Calculated properties

Within MACE-MPA-0 (machine-learned potential), ordered GeS0.2Te0.8 (Cm) is found to have a compression modulus of 30 GPa.
Sc substituting for Ta in TaRu (R-3m) (1 in 16) was studied in DFT (PBEsol), where its a-axis lattice constant equals 2.969 Å, its unit-cell parameter c equals 12.49 Å, its doped-site bond distance d_avg, averaged over the 12 nearest neighbours equals 2.868 Å and its relative change in volume per atom equals 1.046 %.
AlInO3(10-10) (P63/mmc) (slab thickness = 11.3 Å) was studied in HSE06@PBE, where its VBM depth below vacuum equals 6.84 eV.
Al substituting for In in InGa3Se2S2 (P3m1) (1 in 4) was studied in PBE+D3(BJ), where its a-axis lattice constant equals 3.730 Å, its unit-cell parameter c equals 15.88 Å, its doped-site bond distance d_avg, averaged over the 4 nearest neighbours equals 2.352 Å and its relative change in volume per atom equals -1.238 %.